Computed values

[MACE-MPA-0 (machine-learned potential)] bcc Nb: elastic constant C11 = 233.4 GPa, elastic constant C12 = 120.2 GPa, elastic constant C44 = -16.72 GPa; vs measured: C11 245 GPa (single crystal, 298 K), C12 134.5 GPa (bcc, single crystal, 300 K, adiabatic), C44 28.7 GPa (bcc, single crystal, adiabatic)
[PBE+D3] LiSbSe2 in P4/nmm, tetragonal (remark: doubtful: the cell is unstable against strain in DFT): elastic constant C11 = 89.71 GPa, elastic constant C12 = 37.63 GPa, elastic constant C13 = 18.74 GPa, elastic constant C33 = 63.26 GPa, elastic constant C44 = -3.04 GPa
[DFT-PBEsol] zinc-blende AlP in F-43m (remark: doubtful): elastic constant C11 = 128.2 GPa, elastic constant C12 = 66.43 GPa, Poisson's ratio (Hill average) = 0.276, longitudinal speed of sound in a polycrystal = 7.939 km/s
[DFT (LDA)] GeO in P4/nmm: elastic constant C11 = 138.9 GPa, elastic constant C12 = 144.5 GPa, elastic constant C13 = 15.21 GPa, elastic constant C33 = 65.92 GPa, elastic constant C44 = 32.94 GPa
[DFT-PBE] La2LuScO6 in P3m1, trigonal (remark: doubtful: the cell is unstable against strain in DFT): elastic constant C11 = 189.5 GPa, elastic constant C12 = 138.3 GPa, elastic constant C13 = 69.86 GPa, elastic constant C33 = 125.6 GPa, elastic constant C44 = 54.47 GPa
[SevenNet-0 (machine-learned potential)] KNa4CuSb2 in R-3m: elastic constant C11 = 34.12 GPa, elastic constant C12 = 17.96 GPa, elastic constant C13 = 9.89 GPa, elastic constant C33 = 20.89 GPa, elastic constant C44 = -1.51 GPa, highest zone-centre vibration of the computed cell = 246.7 cm⁻¹
[EAM (force field)] CoAuAl3 in P3m1, trigonal: elastic constant C11 = 63.15 GPa, elastic constant C12 = 89.72 GPa, elastic constant C13 = 64.26 GPa, elastic constant C33 = 137.6 GPa, elastic constant C44 = 10.39 GPa
[DFT (LDA)] CdHgAsI in R3m, rhombohedral (remark: doubtful: the cell is unstable against strain in DFT): elastic constant C11 = 50.85 GPa, elastic constant C12 = 62.98 GPa, elastic constant C13 = 10.85 GPa, elastic constant C33 = 33.89 GPa, elastic constant C44 = 1.24 GPa
[PBEsol+D3] PbSiCS in R3m, rhombohedral: elastic constant C11 = 86.31 GPa, elastic constant C12 = 39.14 GPa, elastic constant C13 = 8.01 GPa, elastic constant C33 = 34.00 GPa, elastic constant C44 = -7.80 GPa
[PET-OMat-S (machine-learned potential)] Hg2In in I4/mmm, tetragonal: elastic constant C11 = 31.37 GPa, elastic constant C12 = 31.17 GPa, elastic constant C13 = 27.59 GPa, elastic constant C33 = 37.85 GPa, elastic constant C44 = 4.66 GPa
[MACE-MPA-0 (machine-learned potential)] InCu3O2 in R-3m, rhombohedral: elastic constant C11 = 59.34 GPa, elastic constant C12 = 50.04 GPa, elastic constant C13 = 29.62 GPa, elastic constant C33 = 43.09 GPa, elastic constant C44 = -4.94 GPa
[EAM (force field)] PtCuAl4 in P4/mmm: elastic constant C11 = 71.22 GPa, elastic constant C12 = 99.54 GPa, elastic constant C13 = 69.74 GPa, elastic constant C33 = 95.96 GPa, elastic constant C44 = -12.53 GPa
[PET-OMat-S (machine-learned potential)] BiAsFeAlO6 in R3, rhombohedral: elastic constant C11 = 186.8 GPa, elastic constant C12 = 95.59 GPa, elastic constant C13 = 12.20 GPa, elastic constant C33 = 116.0 GPa, elastic constant C44 = 8.83 GPa, highest zone-centre vibration of the computed cell = 745.7 cm⁻¹
[DFT-PBE] Na3SbS4 in I-43m (remark: doubtful: the cell is unstable against strain in DFT): elastic constant C11 = 38.80 GPa, elastic constant C12 = 12.54 GPa, elastic constant C44 = -1.37 GPa, shear modulus (Hill average) = 9.10 GPa, Young's modulus (Hill average) = 23.93 GPa, Poisson's ratio (Hill average) = 0.315
[PET-MAD-S 1.6 (machine-learned potential)] CaZrAl2Pb2 in I4mm, tetragonal: elastic constant C11 = 93.54 GPa, elastic constant C12 = 50.20 GPa, elastic constant C13 = 32.36 GPa, elastic constant C33 = 76.09 GPa, elastic constant C44 = -4.48 GPa
[DFT-PBEsol] RuIrSi2 in P4/mmm, tetragonal (remark: doubtful: the cell is unstable against strain in DFT): elastic constant C11 = 261.1 GPa, elastic constant C12 = 360.3 GPa, elastic constant C13 = 194.3 GPa, elastic constant C33 = 435.3 GPa, elastic constant C44 = 102.3 GPa
[DFT-PBEsol] ZnGeHfSnO6 in R3, rhombohedral (remark: doubtful: the cell is unstable against strain in DFT): elastic constant C11 = 200.0 GPa, elastic constant C12 = 229.3 GPa, elastic constant C13 = 125.5 GPa, elastic constant C33 = 218.0 GPa, elastic constant C44 = 59.79 GPa
[DFT-PBEsol] RuCuAl4 in I422, tetragonal (remark: doubtful: the cell is unstable against strain in DFT): elastic constant C11 = 139.3 GPa, elastic constant C12 = 154.8 GPa, elastic constant C13 = 62.72 GPa, elastic constant C33 = 177.1 GPa, elastic constant C44 = 41.82 GPa
[DFT-r2SCAN] byströmite (MgSb2O6): elastic constant C11 = 254.5 GPa, elastic constant C13 = 118.5 GPa, elastic constant C33 = 410.8 GPa, elastic constant C44 = 107.4 GPa
[EAM (force field)] CoCu3 in Fm-3m: elastic constant C11 = 120.6 GPa, elastic constant C12 = 135.8 GPa, elastic constant C44 = 86.85 GPa
[MACE-MPA-0 (machine-learned potential)] ordered NaTa0.5Nb0.5S3 in R3, rhombohedral: elastic constant C11 = 76.87 GPa, elastic constant C12 = 48.74 GPa, elastic constant C13 = 32.59 GPa, elastic constant C33 = 63.77 GPa, elastic constant C44 = -4.38 GPa, highest zone-centre vibration of the computed cell = 445.6 cm⁻¹